Computed values

crystal  symmetry  method  remark  electron band mass [m₀]
rhombohedral ScHI$_{2}$  R3m  optB86b-vdW  doubtful  1.02
triclinic ordered Al$_{0.5}$Ga$_{1.5}$Ge$_{2}$O$_{7}$  P1  DFT (r2SCAN)  -  0.33
monoclinic ordered CsCuCdSe$_{1.5}$S$_{0.5}$  Cm  DFT (r2SCAN)  -  0.31
monoclinic Cr$_{2}$Ag$_{2}$SbS$_{6}$  C2/m  DFT (PBEsol)  -  0.40